DFT results

At the HSE06 ΔSCF on r2SCAN geometries level, amorphous indium gallium zinc oxide with an atomic ratio of In:Ga:Zn = 1:3:6 (non-defective cell, melt-quench realization 6) (remark: such values missed their lab check; a learned potential made the glass) shows a shift in the average binding-energy separation (O 1s minus In 3d) with respect to crystalline In2O3 of 0.09 eV, a Δ[E_B(O 1s) − E_B(Ga 2p)] (mean binding energies, relative to crystalline β-Ga2O3) of -0.18 eV and a shift in the average binding-energy separation (O 1s minus Zn 2p) with respect to crystalline ZnO of -0.23 eV.

At the LAK ΔSCF on r2SCAN geometries level, amorphous In-Ga-Zn oxide (In:Ga:Zn = 3:1:1) (defect-free, quenched sample 6) (remark: such values missed their lab check; a learned potential made the glass) shows a shift in the average binding-energy separation (O 1s minus In 3d) with respect to crystalline In2O3 of -0.01 eV, a Δ[E_B(O 1s) − E_B(Ga 2p)] (mean binding energies, relative to crystalline β-Ga2O3) of -0.38 eV and a shift in the average binding-energy separation (O 1s minus Zn 2p) with respect to crystalline ZnO of -0.34 eV.

According to HSE06 ΔSCF on r2SCAN geometries, amorphous In-Ga-Zn oxide (In:Ga:Zn = 1:3:2) (defect-free) (remark: such values missed their lab check; a learned potential made the glass) has a change in the mean O 1s − In 3d binding-energy difference relative to crystalline In2O3, highest of 8 quenched samples of 0.41 eV, a between-sample variability (1 s.d.) of the shift in the mean O 1s binding energy referenced to In 3d, for 8 quenched samples of 0.12 eV, a shift of the mean BE(O 1s) − BE(Zn 2p) versus crystalline ZnO, averaged over 8 quenched samples of -0.21 eV, a shift of the mean BE(O 1s) − BE(Zn 2p) versus crystalline ZnO, minimum over 8 quenched samples of -0.31 eV, a change in the mean O 1s − Zn 2p binding-energy difference relative to crystalline ZnO, highest of 8 quenched samples of -0.09 eV and a between-sample variability (1 s.d.) of the shift in the mean O 1s binding energy referenced to Zn 2p, for 8 quenched samples of 0.07 eV.

According to LAK ΔSCF on r2SCAN geometries, amorphous indium gallium zinc oxide with an atomic ratio of In:Ga:Zn = 2:3:1 (non-defective cell, melt-quench realization 6) (remark: such values missed their lab check; a learned potential made the glass) has a shift in the average binding-energy separation (O 1s minus In 3d) with respect to crystalline In2O3 of 0.24 eV, a Δ[E_B(O 1s) − E_B(Ga 2p)] (mean binding energies, relative to crystalline β-Ga2O3) of -0.25 eV and a shift in the average binding-energy separation (O 1s minus Zn 2p) with respect to crystalline ZnO of -0.32 eV.

At the LAK ΔSCF on r2SCAN geometries level, In-Zn-O in the amorphous phase (In:Zn at. ratio 2:1) (free of defects) (remark: such values missed their lab check; a learned potential made the glass) shows a shift of the mean BE(O 1s) − BE(In 3d) versus crystalline In2O3, averaged over 8 quenched samples of -0.13 eV, a shift of the mean BE(O 1s) − BE(In 3d) versus crystalline In2O3, minimum over 8 quenched samples of -0.19 eV, a change in the mean O 1s − In 3d binding-energy difference relative to crystalline In2O3, highest of 8 quenched samples of -0.08 eV, a between-sample variability (1 s.d.) of the shift in the mean O 1s binding energy referenced to In 3d, for 8 quenched samples of 0.04 eV, a shift of the mean BE(O 1s) − BE(Zn 2p) versus crystalline ZnO, averaged over 8 quenched samples of -0.51 eV and a shift of the mean BE(O 1s) − BE(Zn 2p) versus crystalline ZnO, minimum over 8 quenched samples of -0.64 eV.

According to LAK ΔSCF on r2SCAN geometries, In-Ga-O in the amorphous phase (In:Ga at. ratio 1:5) (non-defective cell, melt-quench realization 3) (remark: such values missed their lab check; a learned potential made the glass) has a shift in the average binding-energy separation (O 1s minus In 3d) with respect to crystalline In2O3 of 0.43 eV and a Δ[E_B(O 1s) − E_B(Ga 2p)] (mean binding energies, relative to crystalline β-Ga2O3) of -0.10 eV.